Calculated properties

SCAN gives monoclinic NbPtSe₄Sn₂Te₄ (P2/m) (remark: doubtful: it includes the strain energy of another functional's geometry) an energy of mixing from NbSn2PtTe8 and NbSn2PtSe8 in the P2/m structure of 2.108 meV/atom.